We ran RPBE//rev-vdW-DF2 on CH₃CH₂OH on MeCp-covered Ir(111) (MeCp coverage 1.9 nm⁻²) (1.61 nm² cell) (remark: the same calculation in rev-vdW-DF2 missed its lab check on clean surfaces; the clean surface's cell may differ in width; it binds differently on the clean surface) and found that its change in adsorption energy relative to the clean surface (positive = weaker binding) is 0.31 eV.

We ran ωB97X-D3(BJ) on gaseous VCl3(NHtBu) (name: (tert-butylamido)trichlorovanadium) and found that its zero-point vibrational energy (ZPVE) is 3.904 eV.

When a surface Hf atom (bonded to 6 O, and to F of the adsorbate; 1.8 Å below the adsorbate-free surface's top heavy atom) beside intact adsorbed SF4 on hydroxylated monoclinic HfO₂(-111) surface (2.3 terminal OH/nm², 2.3 bridging OH/nm²) (coverage 0.76 per nm²) is calculated with r2SCAN ΔSCF on r2SCAN+rVV10 geometries (remark: its lab check passed, but had no case like this; partly dissociated, with a bond stretched by over 18%; at best metastable, as a reacted form is lower; less sure for a transition metal in a compound), the ΔE_B(Hf 4f7/2) relative to the substrate line is 0.18 eV, the Hf 4f7/2 core-level shift excluding final-state screening, relative to the same line of the substrate is 0.06 eV and the Hf 4f7/2 XPS shift due to final-state effects, measured from the substrate's own peak is 0.12 eV.

We ran RPBE//r2SCAN+rVV10 on the reaction H(g) → H(surface) on bare Rh(111) following hydrogen adsorption, 24.1 × 10¹⁴ cm⁻² H added (0.75 nm² cell) (remark: r2SCAN+rVV10 missed its lab check; a rebuilt layer, which a real surface needn't reach; r2SCAN+rVV10's magnetism here may be an artefact) and found that its average reaction energy from zero to this coverage is -2.40 eV.

When oxygen vacancy near the a-La₂O₃/a-SiO₂ interface (4.9 Å into the amorphous La2O3 from interface 1, at a site bonded to 4 La, Fermi level at the VBM of amorphous La2O3, against O2 molecules) is calculated with HISS (remark: one site in one model; includes a wider rearrangement of the stack; not converged with the cell's size; a lower structure may be missing; not checked against measurements), the defect formation energy in charge state +2 is -2.94 eV.

When an O atom (bonded to 3 In and 1 Ga at 1.97 to 2.32 Å) in amorphous In-Ga mixed oxide with a molar In-to-Ga ratio of 3:1 (defect-free, quenched sample 6) is calculated with r2SCAN meta-GGA (remark: such values missed their lab check; a learned potential made the glass), the ¹⁷O QCC (C_Q) is 2.39 MHz and the asymmetry parameter η of the electric field gradient tensor is 0.55.

We ran PBEsol ΔSCF on r2SCAN+rVV10 geometries on a surface O atom (bonded to H and Si, and to Fe of the adsorbate; donating an H bond to O; 0.3 Å below the adsorbate-free surface's top heavy atom) beside the adsorbed product of the step Fe(CO)5 → Fe(CO)4* + CO on α-cristobalite SiO2(101) with 4.9 single silanols per nm² (coverage 0.61 per nm²) (remark: its lab check passed, but had no case like this; the product may have lower forms; less sure, as electrons probably drifted into a level that the hole pulls down) and found that its O 1s core-level binding energy (CLBE, from the surface's pre-adsorption vacuum level, aligned to one measured peak) is 539.00 eV and its ΔE_B(O 1s) relative to the substrate line is 1.05 eV.

When a defect pair of a substitutional La impurity at the Al site and a substitutional Ge impurity at the Al site in sapphire (Al₂O₃) (charge 0, spin 1/2, about C1 symmetry, nucleus: O with 3 Al at 1.84 to 1.98 Å, 1 Ge at 2.15 Å and 1 La at 2.82 Å, 2.15 Å from the atom with the most spin) is calculated with PBEsol on HSE06 geometries (remark: this charge is never the stable one), the isotropic part of the ¹⁷O hyperfine tensor is -123 MHz, the ¹⁷O anisotropic hfi parameter (A∥ − a)/2 is -20.6 MHz, the ¹⁷O quadrupole coupling constant is 1.58 MHz and the spin-up minus spin-down electron count in the atom's Voronoi cell is 0.134 electrons.

We ran r2SCAN with HSE06 band edges on the Pt interstitial in zinc-blende ZnS (F-43m, #216) (in the growth that favours it most, with chemical potentials relative to the elements of -0.2 eV for Pt) (remark: a lower state may be missing; the defect may not keep this charge in a larger cell; an unsure finite-size correction; not checked against measurements) and found that its formation energy in the +3 charge state with the Fermi level at the valence band maximum is 1.98 eV.

When a defect pair of a vacant Sc site and a substitutional Hf impurity at the Sc site in C-type Sc₂O₃ (in the lowest form on its migration path) is calculated with r2SCAN meta-GGA (remark: not checked against measurements), the relaxation volume in charge state -2 with the Fermi level at the valence band maximum is 8.0 Å3 and the ΔV_rel (q = -2, E_F = E_C) is 5.3 Å3.

When a bilayer of GaSe-type Ga2SSe (S-Ga-Ga-Se from the bottom) on GaSe-type Ga2SSe (Se-Ga-Ga-S from the bottom) sliding from AbbA BaaB to AbbA CbbC stacking (sites lettered from the bottom, anions in capitals) is calculated with r2SCAN+rVV10 (remark: not checked against measurements; rough, as the fitted sliding curve is poor), the interlayer sliding barrier for sliding away from AbbA BaaB stacking is 15.64 meV per unit cell, the sliding barrier per area (out of AbbA BaaB stacking) is 1.345 meV/Å² and the energy barrier for layer sliding from AbbA CbbC stacking is 14.10 meV per unit cell.

We ran r2SCAN+rVV10 on the band of the antisymmetric N-H stretch of NH2 bonded to Si (one mode per cell) at the reacting site after the step Ru(dmbd)(CO)3 → Ru(dmbd)(CO)2* + CO (dmbd = 2,3-dimethylbutadiene) on β-Si₃N₄(0001) with 6.0 NH₂/nm² and 6.0 NH/nm² (1.5 nm² cell) (remark: not checked against measurements; the product may have lower forms) and found that its infrared intensity I_⊥ (per cell, field perpendicular to the surface plane) is 0.6 km/mol.

When a defect pair of a vacant Zn site and a substitutional Li impurity at the Zn site in wurtzite ZnO (charge -1, spin 1, about C1 symmetry, nucleus: Zn with 4 O at 1.90 to 2.02 Å, 3.92 Å from the atom with the most spin) is calculated with r2SCAN on HSE06 geometries (remark: the isotropic part lacks core polarization), the ⁶⁷Zn isotropic hyperfine interaction A_iso is -9.01 MHz and the ⁶⁷Zn anisotropic hyperfine constant b (A∥ = a + 2b) is -1.14 MHz.

When a free-standing (-111) film of 6 cation layers cut from monoclinic (P21/c) ZrO2 (with 2 H2O taken up on each face, doped with 2 La for Zr and 1 O vacancy per 44 Å² cell, dopants in the middle layers) is calculated with LDA on r2SCAN+rVV10 geometries (remark: not checked against measurements; sensitive to the arrangement of H), the absolute difference in vacuum-level step between the doped and undoped films is 0.29 eV.

We ran r2SCAN meta-GGA on Zn on Ga's site at the As core of the Lomer edge dislocation in GaAs (F-43m, #216) (Burgers vector 1/2⟨110⟩, line along ⟨110⟩, glide plane (001), core structure: 5/7 ring, one defect per 16.0 Å of line) (remark: this method missed its lab check in Si; includes the potential of a charged line, which depends on the cell; the crystal between the cell's cores is strongly sheared) and found that its dislocation binding energy for a Fermi level 0.24 eV above the valence band maximum, positive if attractive is 0.71 eV and its dislocation binding energy for a Fermi level 0.37 eV above the valence band maximum, positive if attractive is 0.71 eV.

When InGaZnO₄:As (R3m, 11.1% substitution on the Ga site, [As] = 1.4×10²¹ cm⁻³) (crystal with Ga and Zn in separate layers, periodic array of neutral dopants, at the undoped r2SCAN lattice, site symmetry m, no spin-orbit coupling) is calculated with r2SCAN meta-GGA (remark: not checked against measurements; another form is close in energy, and other methods may prefer it), the average energy of the As p states in the conduction band above the VB edge is 4.43 eV, the bottom of the As p level in the conduction band (above the valence band edge) is 4.28 eV, the As p level top in the CB, measured from the VBM is 4.73 eV, the filling of the As p level in the conduction band is 0.0 % and the share on As of the As p level in the conduction band is 33 %.

We ran r2SCAN meta-GGA on a substitutional Mg impurity at the Ge site in alpha-quartz GeO₂ (net spin 1 μB at charge -1 and 0 μB at charge -2) (remark: such values missed their lab check) and found that its relaxation energy in charge state -1, from the equilibrium geometry of charge state -2 is 0.63 eV, its Huang–Rhys factor S for relaxation in charge state -1 from the geometry of charge state -2 is 20, its effective vibrational energy ħΩ of the charge -1 state along the -1/-2 configuration coordinate is 20 meV, its relaxation energy in charge state -2, from the equilibrium geometry of charge state -1 is 0.95 eV, its Huang–Rhys factor S for relaxation in charge state -2 from the geometry of charge state -1 is 31 and its effective vibrational energy ħΩ of the charge -2 state along the -1/-2 configuration coordinate is 24 meV.

We ran r2SCAN meta-GGA on an O atom (of a hydroxyl; neighbours Ga at 1.93 Å (which has 5 O), In at 2.23 Å (6 O); H at 0.987 Å; 0.99 Å from the defect) at interstitial H (charge +1; as a hydroxyl; nearest metals Ga at 2.4 Å, In at 2.6 Å, Ga at 2.7 Å, Ga at 3.1 Å and Ga at 3.2 Å) in amorphous indium gallium zinc oxide with an atomic ratio of In:Ga:Zn = 3:2:1 (remark: not checked against measurements; a learned potential made the glass; includes a lasting rearrangement of the glass; without the cell's charged background, about 0.2 eV higher per unit of positive charge; with the core hole its sign may differ) and found that its initial-state O 1s binding energy relative to the average for oxygen in the defect-free film is 0.67 eV and its initial-state ΔBE(O 1s) vs. the same atom without the defect is 0.94 eV.

When atomic N on Si-terminated TaSi₂(10-12) with 7.9 Si per nm² preadsorbed (1.53 nm² cell) is calculated with rev-vdW-DF2 (remark: the surface itself rearranges), the d(N_ads–Si_surf), shortest is 1.73 Å and the d(N_ads–Ta_surf), shortest is 2.12 Å.

When the 17 non-hydroxyl O atoms (those within 4 Å of the defect) at an O vacancy holding two H (charge +2; as one H on metal and a hydroxyl; the missing O was bonded to 2 Ga and 1 Zn; nearest metals Ga at 1.7 Å, Zn at 2.1 Å, Ga at 2.9 Å, Ga at 3.1 Å and Zn at 3.3 Å) in amorphous In-Ga-Zn oxide (In:Ga:Zn = 1:2:1) is calculated with r2SCAN meta-GGA (remark: not checked against measurements; a learned potential made the glass; includes a lasting rearrangement of the glass; without the cell's charged background, about 0.2 eV higher per unit of positive charge), the initial-state ⟨E_B(defect) − E_B(no defect)⟩ for the O 1s level of the same atoms is 0.22 eV.

When the product-side complex of the gas-phase protolysis Sb(N(CH₃)₂)3 + HCl = Sb(N(CH₃)₂)2Cl + HN(CH₃)₂ (singlet) is calculated with PBE0-D3(BJ)//ωB97X-D3(BJ) (remark: not checked against measurements), the H − H(separated reactants) at 298 K is -118.6 kJ/mol.

We ran optB88-vdW//rev-vdW-DF2 on SiFCH₃(a) → SiCH₃(a) + F(a) on Ti₅Si₃(0001)-Si/Ti (remark: not checked against measurements; the program warned about an electronic state) and found that its reaction energy at infinite separation of the adsorbed species is -0.88 eV.

When HBr on fluorinated cubic bixbyite In₂O₃(111) at 10.1 F nm⁻² (coverage 0.56 per nm², intact) is calculated with r2SCAN+rVV10 (remark: one of several forms of this termination; at best metastable, as a reacted form is lower in r2SCAN+rVV10), the deformation energy of the substrate is 0.15 eV, the energy cost of distorting the adsorbate from its free geometry to its adsorbed geometry is 0.00 eV, the interaction energy of the deformed adsorbate and surface is -0.74 eV, the E_c^nl contribution to E_ads is -0.19 eV, the change in vibrational zero-point energy (ZPE) due to adsorption is 0.05 eV and the top harmonic vibrational wavenumber of the adsorbate is 2522 1/cm.

When Mn on Al's site in wurtzite AlN (P63mc) (charge +1, spin 3/2, about Cs symmetry, nucleus: N with 1 Mn at 1.87 Å and 3 Al at 1.93 to 1.95 Å, 1.87 Å from the atom with the most spin, mean of 2 alike) is calculated with r2SCAN on HSE06 geometries (remark: in a test radical the isotropic part was over 25% off the all-electron value), the isotropic part of the nitrogen-14 hyperfine tensor is -1.76 MHz and the ¹⁴N anisotropic hyperfine constant b (A∥ = a + 2b) is -1.91 MHz.